We ran PBEsol+DMFT on MoPt₃ in Pm3̄m, #221 (-1.5% biaxial strain in the (001) plane) and found that its maximum dynamically screened moment of a d shell in the paramagnetic state is 0.727 μ_B, its instantaneous d-shell moment (maximum over sites) is 1.945 μ_B and its quasiparticle mass renormalization is 1.351.